Calculated properties

formula, case, method, remark, estimated outward kinetic energy of the ejected ZrO₂ after a recoil of 23 eV [eV]
hydroxylated monoclinic ZrO₂(1̄11) with 4.5 bridging OH per nm², "recoil ejection of Zr from the surface, PKA: Zr with 6 Zr–O bonds to the surface, depth from topmost atom: 2.05 Å, direction: outward normal, cell: 1.33 nm², temperature: 0 K", r2SCAN molecular dynamics, "not checked against measurements; may be off, as the trajectory didn't conserve energy well; the free atom's calculated spin isn't the real one's", 0.71